First-principles data

Q: What does r2SCAN on r2SCAN+rVV10 geometries give for a freestanding (001)-oriented film of TiO2 in the α-PbO2 structure (Pbcn, 2 cation layers thick) (indexed on a 4.5 × 5.5 × 4.9 Å cell, bare) (remark: not checked against measurements; the film left that phase as it relaxed, and what it became depends on the search; these methods wrongly put other TiO2 phases below rutile)?
A: The ΔE vs. bulk rutile (P42/mnm) is 720.6 meV per cation.